Computed values

crystal & case & theory & remark & result \\
\hline
interstitial H near the interfaces of HfO2 over SiO2 on Si(110) & 2.3 Å into the amorphous HfO2 from interface 3, the second interface of SiO2 with HfO2, bonded to 1 O at charge +1, bonded to 3 Hf at charge -1 & HSE06 & one site in one model; its depth differs with its charge & net spin moment of the cell at charge +1 0.00 μB; shortest bond length of the H atom, to O, charge state +1 0.973 Å; IAO charge on the hydrogen atom (q = +1) 0.39 e \\
carbon on the oxygen site with added fluorine near the interface of a-Al2O3 on a-InGaZnO4 & 1.2 Å into the amorphous InGaZnO4 from interface 1 & HSE06 & one site in one model & net spin moment of the cell at charge +2 1 μB; Hirshfeld spin on the main spin-bearing atom, C, q = +2 0.43 μB \\
H_i near the a-HfO2/a-Al2O3 interface & 2.3 Å into the amorphous HfO2 from interface 2, bonded to 1 O at charge +1, bonded to 2 Hf at charge -1 & HSE06 & one site in one model; its depth differs with its charge & net spin moment of the cell at charge -1 0.00 μB; shortest bond length of the H atom, to Hf, charge state -1 1.907 Å; IAO charge on the hydrogen atom (q = -1) -0.24 e \\
O-vacancy defect near the Al2O3–In0.5Ga0.5As(001) (cation-terminated) interface & 0.0 Å into the amorphous Al2O3 from interface 2, the lower cation-terminated (001) face of In0.5Ga0.5As against Al2O3, at a site bonded to 1 Al + 1 Ga + 1 In & HSE06 & one site in one model & net spin moment of the cell at charge +2 0.00 μB; smallest Al-Ga spacing across the vacancy for defect charge +2 3.31 Å \\